Ti₂Nb₃N₅(0 1 0) surface (C2/m, No. 12), 4.3 Å film
functional: HSEsol
work function: 2.60 eV

CrRh2 (Cmcm), (010) surface, 13.7 Å film
functional: r2SCAN+rVV10
work function: 5.05 eV

Ti₂FeAl₃(101̄0) surface (P6₃/mmc, No. 194), 4.4 Å film
functional: PBEsol+SOC
work function: 3.89 eV

CrIr₂Rh(1 0 0) surface (I4̄m2, No. 119), 7.5 Å film
functional: GGA-PBEsol
work function: 5.13 eV

ordered YPt₂In₀.₅Al₀.₅, (101̄0) thin film, about 8 Å thick, with Ni for the outermost Pt
functional: GGA-PBEsol
work function: 3.59 eV

YScIr(0 0 1) surface (Pnma, No. 62), 4.3 Å film
functional: vdW-DF-C09
work function: 1.97 eV

ZrMoSi(0 1 0) surface (Pnma, No. 62), 7.0 Å film
functional: GGA-PBEsol
work function: 3.93 eV

Ta₂WB₂, (100) thin film, about 12 Å thick (on the ordered crystal's own axes), with Ti for the outermost Ta
functional: r²SCAN
work function: 3.99 eV

Au₄Ag₃Al(1 1 0) surface (P4/mmm, No. 123), 4.2 Å film
functional: GGA-PBEsol
work function: 4.80 eV

Y₂RhNiAl(1 0 0) surface (Imm2, No. 44), 4.1 Å film
functional: DFT-LDA
work function: 2.87 eV

YbNi₂P₂(1 0 0) surface (I4/mmm, No. 139), 7.7 Å film
functional: GGA-PBEsol
work function: 4.03 eV

PdAuSn6Sb2, (100) film, about 12 Å thick (on the ordered crystal's own axes)
functional: BEEF-vdW
work function: 4.30 eV